{"compound": "MnFe2Co", "space_group": "Cmmm", "system": "+4.5% biaxial strain in the (100) plane", "method": "PET-OMat-S (machine-learned potential)", "mean atomic volume [Å³ per atom]": 12}